monoclinic HfO₂ in P2₁/c, (Sr_Hf + W_Hf) complex, charge -1, spin 1/2, about C1 symmetry, nucleus: O with 1 W at 1.91 Å, 1 Hf at 2.07 Å and 1 Sr at 2.46 Å, 1.91 Å from the atom with the most spin by hybrid DFT (HSE06) -> smallest-magnitude principal value of the ¹⁷O hyperfine tensor 9.84 MHz, ¹⁷O A-tensor eigenvalue of intermediate magnitude 12.5 MHz, principal component of A(¹⁷O) with the largest absolute value -21.5 MHz, core correction A_1c to the ¹⁷O Fermi-contact hyperfine coupling 6.15 MHz